Q: What does transition-state theory on RPBE//r2SCAN+rVV10 give for the ligand transfer F* + Hacac → acac* + HF, which hands acac to a top Si atom (originally bonded to 3 O and 1 F) on α-cristobalite SiO2(101) with an F coverage of 4.9 nm⁻² (A = 1.63 nm² per surface cell) (remark: r2SCAN+rVV10 missed its lab check on barriers; the products lie above the transition state)?
A: The log10 of the rate per vacant site in s⁻¹ for barrier crossing from the gas phase, 1 Torr and 150 °C is -19.3, the log10 of the rate per vacant site in s⁻¹ for barrier crossing from the gas phase, 1 Torr and 250 °C is -15.7 and the log10 of the rate per vacant site in s⁻¹ for barrier crossing from the gas phase, 1 Torr and 350 °C is -13.2.

Q: What does r2SCAN on HSE06 geometries give for the Ge_Si-V_Si associate in diamond cubic silicon (charge -1, spin 3/2, about C3v symmetry, nucleus: Si with 4 Si at 2.36 to 2.37 Å, 2.36 Å from the atom with the most spin, mean of 6 alike) (remark: the ground state is unsure)?
A: The Voronoi spin population of the atom is 0.038 electrons.